DFT results

## bare Rh(111) surface, C atom (in CH3; bonded to 3 H, and to 3 Rh of the surface) of reacted AlMe2(OiPr) (split into C4H10AlO (on Rh) and CH3 (on Rh)), adsorbate coverage of 1.01 per nm²
PBEsol ΔSCF on r2SCAN+rVV10 geometries results
remark: not checked against measurements; other products may be lower
ΔEB(C 1s) relative to C bonded to 3 H and Al in AlMe2(OiPr)(g), after adding the adsorbate-free surface's work function Φ: -0.22 eV

## amorphous-phase Ga2O3, O atom (bonded to 3 Ga at 1.86 to 1.98 Å), defect-free, melt-quenched sample 4
r2SCAN with semicore states results
remark: such values missed their lab check; a learned potential made the glass
C_Q(¹⁷O): 3.96 MHz

## gaseous GaCl2(OH2), name: aquadichlorogallium
ωB97M-V//ωB97X-D3(BJ) results
Ga(4s) character of the attached electron's orbital after anion fragmentation: 43 %
Cl(3p) character of the attached electron's orbital after anion fragmentation: 39 %
Ga(4p) character of the attached electron's orbital after anion fragmentation: 14 %
⟨r²⟩^(1/2) of the extra electron's orbital in the dissociated anion: 2.1 angstrom

## interstitial H near the interface of amorphous SiO2 on amorphous InGaZnO4, 1.5 Å into the amorphous SiO2 from interface 1, bonded to 1 O at charge +1, bonded to 1 In + 1 Zn at charge -1
HSE06 results
remark: one site in one model; its depth differs with its charge
integrated spin density in charge state -1: 0.00 μB
nearest-neighbor distance of the H atom, to Zn, charge state -1: 1.707 angstrom
q_IAO(H), charge state -1: -0.37 e